DFT results

| Crystal | Symmetry | System | Theory | Remark | Result |
|---|---|---|---|---|---|
| ZnGaInO4 | P2/m | interstitial F (F_i), Ga and Zn ordered in rows, charge 0, spin 1/2, about Cs symmetry, nucleus: Ga with 5 O at 1.90 to 2.00 Å, 2.0 Å from the atom with the most spin | PBEsol on HSE06 geometries | the isotropic part lacks core polarization | A_iso(⁶⁹Ga) -77.5 MHz; ⁶⁹Ga anisotropic hyperfine parameter b (A∥ = a + 2b) -1.08 MHz |
| amorphous SiO2 with 4.1 OH per nm² | - | reaction O-H* + MoF6 → O-MoF5* + HF at a full inhibitor layer of acetic acid (bound by AcOH + OH* → C2H3O2* + H2O; 3.4 per nm²), 1.45 nm² cell | rev-vdW-DF2//r2SCAN+rVV10 | not checked against measurements; one patch of a glass that a learned potential made; the slab has a lower form | apparent activation energy relative to the separated reactants 1.83 eV; E_TS − E_IS, with the adsorbed state as initial state (IS) 2.07 eV; ΔE_rxn (separated reactants → adsorbed products) 1.38 eV; reaction energy between isolated reactants and isolated products 1.11 eV |
| SiClCH3* → CH3* + SiCl* on Ru/Si-terminated RuSi(110) with the CsCl structure | - | - | harmonic transition-state theory on rev-vdW-DF2 | this method missed its lab check on barriers | log10 of the forward rate constant in s⁻¹ at 200 °C 0.2; log10 of the forward rate constant in s⁻¹ at 300 °C 2.4; log10 of the forward rate constant in s⁻¹ at 400 °C 3.9; lg(k_rev/s⁻¹) at 300 °C, site-normalised, unit coverages 8.3 |
| TaAs | I41md | free-standing 0.8 nm diameter [100] nanowire, 10 atoms per repeat, as Ta5As5 | PBEsol on rescaled r2SCAN geometries | this method missed its lab check on elements' work functions | electron work function 4.17 eV |
| (111) face of silicon with Cl at a coverage of 7.8 nm⁻² substituting for H in an original termination of one H per outermost atom | - | recoil ejection of Cl from the surface, primary knock-on atom Cl in the topmost position, 1 Cl–Si bond to the slab, directed along the normal toward vacuum, 1.15 nm² cell, 0 K | r2SCAN | - | interatomic distance in the Cl–Si bond to the surface before momentum transfer 2.06 angstrom; initial Bader charge of the Cl recoil atom -0.73 e |
| amorphous HfO2 with 6.7 OH/nm² | - | reaction [C5H7O2]* + Hf(MeCp)2Me(OMe) → Me* + [C5H7O2]Hf(MeCp)2(OMe)* (Hf(MeCp)2Me(OMe) = methoxo(methyl)bis(methylcyclopentadienyl)hafnium) at a full inhibitor layer of acetylacetone (enol) (bound by Hacac + OH* → C5H7O2* + H2O; 3.3 per nm²), 1.19 nm² supercell | r2SCAN+rVV10 | not checked against measurements; an unconfirmed saddle; one patch of a glass that a learned potential made | apparent activation energy relative to the separated reactants 1.35 eV; E_TS − E_IS, with the adsorbed state as initial state (IS) 2.09 eV |
| wurtzite ZnO | - | (0001) film at -3% biaxial strain, lowest unconstrained path found for polarization reversal in 48 formula units | HSE06 on r2SCAN+rVV10 geometries | not checked against measurements | polarization switching barrier 71.0 meV per formula unit |
| CHCHCO(a) → CCHCO(a) + H(a) on the Rh(111) facet | - | - | harmonic transition-state theory on rev-vdW-DF2 | this method missed its lab check on barriers | log10 of the forward rate constant in s⁻¹ at 200 °C 8.8; log10 of the forward rate constant in s⁻¹ at 300 °C 9.6; log10 of the forward rate constant in s⁻¹ at 400 °C 10.1; lg(k_rev/s⁻¹) at 300 °C, site-normalised, unit coverages 8.4 |
| the reaction MoO2F2* → MoO2F* + F* on Mo(110) precovered with 10.7 H per nm² | - | 1.12 nm² cell | harmonic transition-state theory on r2SCAN+rVV10//rev-vdW-DF2 | the same calculation in rev-vdW-DF2 missed its lab check on clean surfaces' barriers; may be too fast, as any rise to the separated fragments isn't counted | log10 of the forward rate constant in s⁻¹ at 200 °C 9.4; log10 of the forward rate constant in s⁻¹ at 300 °C 10.1; log10 of the forward rate constant in s⁻¹ at 400 °C 10.5; base-10 logarithm of the reaction probability per incident gas molecule at 300 °C, if not blocked by the layer 0.0 |
| Si-doped polar orthorhombic (Pca2_1) ZrO2 with Si on 6.25% of cation sites, the dopants filling adjacent cation planes normal to the polar phase's c axis in turn | - | free of stress, Zr30Si2O64 per cell, easiest unconstrained route found for 180° polarization switching in 32 formula units | HSE06 on r2SCAN+rVV10 geometries | - | theoretical electronic band gap (at the transition state) 5.38 eV |
| isolated neutral Se–Hf atom pair | - | lowest electronic state found, relative to the separated-atom limit | scalar-relativistic LDA | not checked against measurements | V(r = 0.8 Å) 489.5 eV; V(r = 0.9 Å) 300.2 eV |
| beta-Si3N4 | P6_3/m | B–P defect pair (B_Si–P_Si), defect charge 0, C1 point symmetry | RPBE at r2SCAN's lattice | - | average distance between the defect P atom and 4 neighboring N atoms 1.671 angstrom; average distance between the defect B atom and 3 neighboring N atoms 1.586 angstrom |